Computed values

| Formula | Space group | Theory | d$_{min}$(Al–first shell) [angstrom] | Largest Al–ligand distance in the first coordination shell [angstrom] |
|---|---|---|---|---|
| Ni$_3$Al$_2$Sb$_2$ | Cm, monoclinic | DFT (PBE) | 2.458 | 3.185 |
| Ga$_4$Al$_2$P$_5$As | Cm, monoclinic | DFT (PBEsol) | 2.353 | 2.426 |
| Ga$_3$AlPSb$_3$ | Cm, monoclinic | DFT (PBE) | 2.416 | 2.704 |
| AuAl$_2$Bi$_2$ | C2/c, monoclinic | DFT (PBEsol) | 2.558 | 2.598 |